Computed values

Al16InAg15Se24S8 in P1; r2SCANh; formation energy per atom -0.79 eV/atom
SnHf2 in P63/mmc; r2SCAN; bulk modulus B_0 121 GPa
AlLiSi2N4 in Pbca; r2SCAN; rigidity modulus 115 GPa; elastic modulus 287 GPa
Y11Ga20SbO48 in F222; r2SCANh; atomic volume 11.5 Å³/atom